Formula  Case  Method  Result
gaseous InHFCl⁺  doublet, cation of: chlorofluorohydridoindium  ωB97X-D3(BJ)  d(In–H) 1.644 Å; d(In–F) 1.879 Å; d(In–Cl) 2.666 Å; angle subtended at In by Cl and F 81 degrees; angle subtended at In by Cl and H 113 degrees; angle subtended at In by F and H 165 degrees
gaseous InH2(OEt)⁺  doublet, cation of: ethoxodihydridoindium  ωB97X-D3(BJ)  In–H distance (center to ligand) 1.669 Å; d(In–O) 2.254 Å; ∠H–In–H 161 degrees; angle subtended at In by H and O 100 degrees
gaseous InH3(AsH3)  -  PBE0-D3(BJ)  d(In-H), centre to ligand 1.731 Å; d(In-As), centre to ligand 2.897 Å; central In atomic charge from intrinsic atomic orbitals 0.32 e; q(In) of the central atom from Bader analysis 1.04 e
gas-phase ligand-exchange reaction InF3 + BH3 → InHF2 + BH2F  -  ωB97X-D3(BJ)  In-H distance (new bond, first product) 1.68 Å; BO_Mayer(In–H) of the new bond in product 1 0.96; net atomic charge of In in the first product by Hirshfeld partitioning 0.80 e; new B–F bond length in the second product 1.32 Å; second-product Mayer bond order for the newly created B–F bond 1.21; Hirshfeld charge on B in the second product 0.26 e